Calculations on gaseous MnMe (name: methylmanganese) with binary-encounter-Bethe (BEB) theory on G0W0 levels//ωB97X-D3(BJ) (remark: not checked against measurements; a ground state's spin is unsure) yield a total electron-impact ionization cross section at 8 eV of 0.257 Å², a total electron-impact ionization cross section at 10 eV of 0.696 Å², a total electron-impact ionization cross section at 12 eV of 1.29 Å², a total electron-impact ionization cross section at 15 eV of 2.32 Å², a total electron-impact ionization cross section at 20 eV of 3.96 Å² and a total electron-impact ionization cross section at 30 eV of 5.99 Å².
Calculations on gaseous MoMe(CO)2 (name: dicarbonyl(methyl)molybdenum) with binary-encounter-Bethe (BEB) theory on G0W0 levels//ωB97X-D3(BJ) (remark: not checked against measurements) yield a total electron-impact ionization cross section at 8 eV of 0.102 Å², a total electron-impact ionization cross section at 10 eV of 0.978 Å², a total electron-impact ionization cross section at 12 eV of 2.07 Å², a total electron-impact ionization cross section at 15 eV of 3.72 Å², a total electron-impact ionization cross section at 20 eV of 7.23 Å² and a total electron-impact ionization cross section at 30 eV of 12.0 Å².
With binary-encounter-Bethe (BEB) theory on G0W0 levels//ωB97X-D3(BJ), we obtain for gaseous Ru(Me-amd)2 (name: bis(N,N'-dimethylacetamidinato)ruthenium) (remark: not checked against measurements) a total electron-impact ionization cross section at 8 eV of 0.705 Å², a total electron-impact ionization cross section at 10 eV of 2.55 Å², a total electron-impact ionization cross section at 12 eV of 4.82 Å², a total electron-impact ionization cross section at 15 eV of 9.02 Å², a total electron-impact ionization cross section at 20 eV of 17.6 Å² and a total electron-impact ionization cross section at 30 eV of 29.6 Å².
Calculations on gaseous Ti(C5Me5) (name: (pentamethylcyclopentadienyl)titanium) with binary-encounter-Bethe (BEB) theory on G0W0 levels//ωB97X-D3(BJ) (remark: not checked against measurements; a ground state's spin is unsure) yield a total electron-impact ionization cross section at 8 eV of 1.39 Å², a total electron-impact ionization cross section at 10 eV of 3.16 Å², a total electron-impact ionization cross section at 12 eV of 4.74 Å², a total electron-impact ionization cross section at 15 eV of 7.96 Å², a total electron-impact ionization cross section at 20 eV of 14.8 Å² and a total electron-impact ionization cross section at 30 eV of 24.0 Å².
With binary-encounter-Bethe (BEB) theory on Hartree-Fock orbitals with an ωB97M-V threshold, we obtain for gaseous Ge(OH)(iPr-amd) (name: (N,N'-diisopropylacetamidinato)(hydroxo)germanium) (remark: not checked against measurements) a total electron-impact ionization cross section at 8 eV of 0.0262 Å², a total electron-impact ionization cross section at 10 eV of 0.727 Å², a total electron-impact ionization cross section at 12 eV of 1.55 Å², a total electron-impact ionization cross section at 15 eV of 3.63 Å², a total electron-impact ionization cross section at 20 eV of 9.48 Å² and a total electron-impact ionization cross section at 30 eV of 18.7 Å².
Calculations on gaseous MoS (name: molybdenum monosulfide) with binary-encounter-Bethe (BEB) theory on G0W0 levels//ωB97X-D3(BJ) (remark: not checked against measurements) yield a total electron-impact ionization cross section at 8 eV of 0.109 Å², a total electron-impact ionization cross section at 10 eV of 0.859 Å², a total electron-impact ionization cross section at 12 eV of 2.40 Å², a total electron-impact ionization cross section at 15 eV of 4.53 Å², a total electron-impact ionization cross section at 20 eV of 7.03 Å² and a total electron-impact ionization cross section at 30 eV of 9.78 Å².
With binary-encounter-Bethe (BEB) theory on G0W0 levels//ωB97X-D3(BJ), we obtain for gaseous LuH2 (name: lutetium dihydride) (remark: not checked against measurements) a total electron-impact ionization cross section at 8 eV of 0.241 Å², a total electron-impact ionization cross section at 10 eV of 0.654 Å², a total electron-impact ionization cross section at 12 eV of 1.44 Å², a total electron-impact ionization cross section at 15 eV of 2.59 Å², a total electron-impact ionization cross section at 20 eV of 3.98 Å² and a total electron-impact ionization cross section at 30 eV of 5.46 Å².
Calculations on gaseous Co(CO)2 (name: dicarbonylcobalt) with binary-encounter-Bethe (BEB) theory on G0W0 levels//ωB97X-D3(BJ) (remark: not checked against measurements) yield a total electron-impact ionization cross section at 8 eV of 0.107 Å², a total electron-impact ionization cross section at 10 eV of 0.618 Å², a total electron-impact ionization cross section at 12 eV of 1.17 Å², a total electron-impact ionization cross section at 15 eV of 1.89 Å², a total electron-impact ionization cross section at 20 eV of 3.59 Å² and a total electron-impact ionization cross section at 30 eV of 6.55 Å².